Au7Cu (C2/m), +3% biaxial strain in the (100) plane / PBEsol / average in-plane stress (σxx + σyy)/2 (tensile > 0) 4.120 GPa
ZrNbTi₂O₈ (C222), (010) biaxial strain, ε∥ = +2.4%, ε⊥ = 0 / PBE / average in-plane stress (σxx + σyy)/2 (tensile > 0) 9.047 GPa
ordered Ga₀.₇₅Al₀.₂₅As (Pm), +2% biaxial strain parallel to (001) / PBEsol / average in-plane stress (σxx + σyy)/2 (tensile > 0) 3.031 GPa
Au₇Cu₃ (C2), -1.5% biaxial strain parallel to (100) / PBE / average in-plane stress (σxx + σyy)/2 (tensile > 0) -1.285 GPa
CuZnCr₄O₈ (I4̄m2), +3.6% biaxial strain parallel to (100) / PBEsol (remark: doubtful) / average in-plane stress (σxx + σyy)/2 (tensile > 0) 9.147 GPa
kesterite-type copper zinc germanium selenide, -4.5% biaxial strain parallel to (100) / LDA / average in-plane stress (σxx + σyy)/2 (tensile > 0) -4.413 GPa
rutile tin dioxide (P4₂/mnm), (001) biaxial strain, ε∥ = +3%, ε⊥ = 0 / PBE / average in-plane stress (σxx + σyy)/2 (tensile > 0) 8.398 GPa
ordered GaAs₀.₆Sb₀.₄ (Cm), (001) biaxial strain, ε∥ = -2.25%, ε⊥ = 0 / PBE / average in-plane stress (σxx + σyy)/2 (tensile > 0) -3.291 GPa
HfTa₂Nb₂N₅ (I4mm), (001) biaxial strain, ε∥ = +1.5%, ε⊥ = 0 / PBEsol / average in-plane stress (σxx + σyy)/2 (tensile > 0) 12.09 GPa
CuCrS₂ (copper chromium disulfide) (R3m), +1% biaxial strain parallel to (0001) / PBEsol (remark: doubtful) / average in-plane stress (σxx + σyy)/2 (tensile > 0) 1.619 GPa
CuO (cupric oxide) (P4₂/mmc), +3% biaxial strain parallel to (001) / PBE (remark: doubtful) / average in-plane stress (σxx + σyy)/2 (tensile > 0) 5.269 GPa
RbCdSb (P4/nmm), (001) biaxial strain, ε∥ = +2.4%, ε⊥ = 0 / r²SCAN / average in-plane stress (σxx + σyy)/2 (tensile > 0) 1.240 GPa
Sc5GaN6 (P4/mmm), +2% biaxial strain in the (001) plane, other dimensions held / PBEsol / average in-plane stress (σxx + σyy)/2 (tensile > 0) 8.916 GPa
HfO2 (P42/nmc), -3.6% biaxial strain in the (001) plane, other dimensions held / PBEsol / average in-plane stress (σxx + σyy)/2 (tensile > 0) -27.35 GPa
BaCu₂SnSe₄ (CBTSe) (Ama2), -2.4% biaxial strain parallel to (100) / PBE (remark: doubtful) / average in-plane stress (σxx + σyy)/2 (tensile > 0) -1.415 GPa
MgGeO₃ (magnesium metagermanate) (R32), (0001) biaxial strain, ε∥ = +2.4%, ε⊥ = 0 / PBEsol / average in-plane stress (σxx + σyy)/2 (tensile > 0) 9.734 GPa
Ge2Ga2Te5 (P-3m1), +3% biaxial strain in the (0001) plane / rev-vdW-DF2 / average in-plane stress (σxx + σyy)/2 (tensile > 0) 1.747 GPa
FeNi₂TeO₆ (R3), +2% biaxial strain parallel to (0001) / PBE (remark: not the ground state) / average in-plane stress (σxx + σyy)/2 (tensile > 0) 5.665 GPa
ordered Si₀.₅Ge₀.₅ (Amm2), +2.4% biaxial strain parallel to (100) / PBE / average in-plane stress (σxx + σyy)/2 (tensile > 0) 3.877 GPa
W₂RhCo₅ (Amm2), (100) biaxial strain, ε∥ = +3%, ε⊥ = 0 / PET-OMat-S (machine-learned potential) / average in-plane stress (σxx + σyy)/2 (tensile > 0) 15.75 GPa
Hf2CSi (R-3m), +2% biaxial strain in the (0001) plane, other dimensions held / PBE / average in-plane stress (σxx + σyy)/2 (tensile > 0) 6.562 GPa
Cs₆AuCuO₂ (P6̄m2), -0.5% biaxial strain parallel to (0001) / PBEsol (remark: doubtful) / average in-plane stress (σxx + σyy)/2 (tensile > 0) -0.114 GPa
ordered Sn₀.₂Si₀.₃Ge₀.₅ (I4̄m2), -2.4% biaxial strain parallel to (001) / PBEsol / average in-plane stress (σxx + σyy)/2 (tensile > 0) -3.129 GPa
Au₃Cu₄ (Imm2), -2% biaxial strain parallel to (001) / PBEsol (remark: doubtful) / average in-plane stress (σxx + σyy)/2 (tensile > 0) -2.682 GPa